First-principles data

PBEsol+D3(BJ) predicts that ordered BeSe<sub>0.5</sub>S<sub>0.5</sub> [Imma, No. 74] has a harmonic average of the effective mass of holes over crystal directions of 0.601 m0.
r²SCAN predicts that Sn2GeSe2S [Cm] (remark: doubtful: it relaxed to a cell whose proportions differ from the given one's by over 8%) has a harmonic average of the effective mass of holes over crystal directions of 0.200 m0, a G<sub>VRH</sub> of 14.44 GPa, a polycrystalline Young's modulus (Hill) of 36.32 GPa, a maximum phonon frequency at Γ (simulation cell) of 251.5 cm⁻¹, a mixing energy relative to Sn<sub>2</sub>GeSe<sub>3</sub> and Sn<sub>2</sub>GeS<sub>3</sub> in the P3m1 structure of 0.684 meV per atom and a ν<sub>H</sub> of 0.258.